{"formula": "single molybdenum adatom on copper (111) subjected to 3% in-plane biaxial compression", "xc": "PBEsol", "remark": "the same calculation in r2SCAN+rVV10 missed its lab check on metal adatoms", "Ead, free-atom reference (negative for exothermic adsorption) [eV]": -2.874}
{"formula": "single molybdenum adatom on tungsten (110) subjected to 3% in-plane biaxial compression", "xc": "RPBE", "remark": "the same calculation in r2SCAN+rVV10 missed its lab check on metal adatoms", "Ead, free-atom reference (negative for exothermic adsorption) [eV]": -4.956}
{"formula": "single Ru adatom on Mo(110) covered by one pseudomorphic Ag layer", "xc": "RPBE", "remark": "the same calculation in r2SCAN+rVV10 missed its lab check on metal adatoms; the clean slab's structure differs between functionals; the added element's arrangement is assumed", "Ead, free-atom reference (negative for exothermic adsorption) [eV]": -2.331}
{"formula": "a single Ru adatom on Co(0001) with a quarter monolayer of S", "xc": "r²SCAN+rVV10", "remark": "this method missed its lab check on metal adatoms; the added element's arrangement is assumed", "Ead, free-atom reference (negative for exothermic adsorption) [eV]": -5.658}
{"formula": "a single Mo adatom on Ru(0001) with Zr in a quarter of its top layer", "xc": "r²SCAN+rVV10", "remark": "this method missed its lab check on metal adatoms; the added element's arrangement is assumed", "Ead, free-atom reference (negative for exothermic adsorption) [eV]": -5.571}
{"formula": "single Rh adatom on clean MgO(100)", "xc": "rev-vdW-DF2", "remark": "the same calculation in r2SCAN+rVV10 missed its lab check on metal adatoms", "Ead, free-atom reference (negative for exothermic adsorption) [eV]": -1.721}
{"formula": "a single Ru adatom on Rh(100)", "xc": "RPBE", "remark": "the same calculation in r2SCAN+rVV10 missed its lab check on metal adatoms; functionals disagree on its spin", "Ead, free-atom reference (negative for exothermic adsorption) [eV]": -4.716}
{"formula": "a single C adatom on Ta(110)", "xc": "RPBE", "remark": "not checked against measurements", "Ead, free-atom reference (negative for exothermic adsorption) [eV]": -8.607}
{"formula": "single Ta adatom on clean TiN(100)", "xc": "r²SCAN+rVV10", "remark": "this method missed its lab check on metal adatoms; the program warned about an electronic state", "Ead, free-atom reference (negative for exothermic adsorption) [eV]": -4.179}
{"formula": "isolated Cu adatom on 2 ML of pseudomorphic Rh on Ir(111)", "xc": "r²SCAN+rVV10", "remark": "this method missed its lab check on metal adatoms; the program warned about an electronic state; the slab's magnetism may be an artefact; the added element's arrangement is assumed", "Ead, free-atom reference (negative for exothermic adsorption) [eV]": -3.504}
{"formula": "single Ni atom adsorbed on Ag(111)", "xc": "r²SCAN+rVV10", "remark": "this method missed its lab check on metal adatoms", "Ead, free-atom reference (negative for exothermic adsorption) [eV]": -2.611}
{"formula": "a single Ru adatom on monolayer MoS2 under 1.5% of biaxial tension", "xc": "PBEsol", "remark": "the same calculation in r2SCAN+rVV10 missed its lab check on metal adatoms", "Ead, free-atom reference (negative for exothermic adsorption) [eV]": -3.822}